Simulation summary

We ran r2SCAN+rVV10 on triclinic In2SiS3 (P-1, #2) and found that its bulk elastic modulus is 18 GPa. We ran r2SCAN shifted to the HSE06 gap on orthorhombic ordered AgSn0.5Ge0.5S2 (Pmn21, #31) and found that its theoretical offset of the absorption onset above the band gap is 0.24 eV, its direct absorption edge (α = 10 μm⁻¹) is 2.47 eV, its α_dir(589 nm) is 0.00 per μm and its limiting efficiency of a 0.5-micrometre-thick solar cell based on the direct absorption spectrum is 12.3 %. When hexagonal BaLaSe2 (P63/mmc, #194) is calculated with r2SCAN+rVV10, the ΔEf is -2.28 eV atom⁻¹. We ran r2SCAN meta-GGA on BaGeSi (P213) and found that its pressure coefficient of the band gap dE_g/dP is -3.5 meV/GPa, its theoretical dE_g/d ln V is 0.18 eV, its theoretical logarithmic volume derivative of the minimum direct bandgap is 0.20 eV and its bulk modulus is 51.3 GPa. We ran r2SCAN meta-GGA on tetragonal RuRh4 (I4/m, #87) and found that its spectral position of the reflectivity minimum is 390 nm and its reflectance at the dip is 75 %. We ran r2SCAN meta-GGA on ScHf2Sb (Cmcm) and found that its density of states at the Fermi energy is 0.76 per eV per atom. We ran r2SCAN+rVV10 on triclinic C26H20N2O2S4 (P-1, #2) and found that its valence-band separation Ev1 − Ev2 is 0.61 eV. We ran r2SCAN meta-GGA on orthorhombic silver tantalate (Cmcm, #63) and found that its occupation n_4d per Ag atom is 9.9, its Ag 4d-band center vs. VBM (occupied states) is -1.36 eV, its occupation n_5d per Ta atom is 2.3, its Ta 5d-band center vs. VBM (occupied states) is -4.68 eV, its occupation n_2p per O atom is 5.0 and its O 2p-band center vs. VBM (occupied states) is -3.23 eV. When triclinic NaSn(C2O4)F·H2O (P-1, #2) is calculated with r2SCAN+rVV10, the energy above the convex hull is 109 meV per atom, the cohesive energy Ec is 4.83 eV atom⁻¹, the density is 3.05 g/cm3 and the SOC-corrected formation energy is -1.504 eV atom⁻¹. We ran r2SCAN meta-GGA on hexagonal LaZnSn (P63/mmc, #194) and found that its C_abs/V of a small sphere in water (400–700 nm) is 14 μm²/μm³ and its C_abs/V of a small sphere in water (700–1350 nm) is 3.3 μm²/μm³. We ran r2SCAN+U on AgMn3O8 (C2/m) and found that its elastic modulus c46 is 10.0 GPa. When orthorhombic ZnInON (Pca21, #29) is calculated with r2SCAN meta-GGA, the theoretical Eg^dir is 0.52 eV.